| compound | space group | case | theory | WF [eV] | experimental value |
|---|---|---|---|---|---|
| Sb₂AsSe | #8 | (001) surface plane, outermost layer As, subsurface Sb | r²SCAN+rVV10 | 4.70 | - |
| CoSn-type RhPb | - | (101̄1) surface plane, outermost layer 2 Rh, subsurface Pb | DFT-r2SCAN | 4.49 | - |
| Sc₃AgAl₃Si₂ | #189 | (101̄0) surface plane, outermost layer Al, subsurface Si | DFT-r2SCAN | 4.40 | - |
| La₆SnBi | #123 | (100) surface plane, outermost layer La₂SnBi, subsurface 4 La | DFT-r2SCAN | 2.64 | - |
| CaGa₄ | #12 | (001) surface plane, outermost layer a half layer of Ca, subsurface Ga | DFT-r2SCAN | 3.52 | - |
| TmZnSn₂ | #129 | (001) surface plane, outermost layer 2 Sn, subsurface Tm | DFT-r2SCAN | 4.61 | - |
| bcc Cr | - | (100) surface plane, outermost layer Cr, subsurface Cr | DFT-r2SCAN | 3.73 | work function = 4.46 eV (single crystal, (100) face) |
| ScZr₂N₃ | #164 | (101̄1) surface plane, outermost layer Zr, subsurface N and Sc | DFT-r2SCAN | 3.14 | - |
| SrIrIn₄ | #51 | (101) surface plane, outermost layer a half layer of In, subsurface Sr | DFT-r2SCAN | 3.54 | - |
| Ca₃AuAl₃Si₂ | #189 | (0001) surface plane, outermost layer Ca₃Au, subsurface Al₃Si₂ | DFT-r2SCAN | 3.35 | - |
| Ni₃PtSi₄ | #11 | (001) surface plane, outermost layer Si, subsurface Ni | DFT-r2SCAN | 4.72 | - |
| Ti₁₁Se₄ | #12 | (001) surface plane, outermost layer a half layer of Se, subsurface 2 Ti | DFT-r2SCAN | 3.97 | - |